Simulation summary

Q: What does r2SCAN meta-GGA give for Ti diffusion along the coincidence interface of Rh(111) with Si-terminated 3C-SiC(111) (matched at 4:3 surface cells, rotated by 30°, SiC strained by 0.7% and 0.7%) (remark: this method missed its lab check; an idealized interface)?
A: The E_m of the Ti–vacancy complex on Rh sites, ∥ [-101] is 1.95 eV and the E_m of the Ti–vacancy complex on Rh sites, ∥ [1-21] is 1.95 eV.

Task: estimate the RPBE result for Ti migration in bulk fcc Rh (remark: the same calculation in r2SCAN missed its lab check).
Answer: migration energy of the Ti–vacancy pair on Rh sites 1.84 eV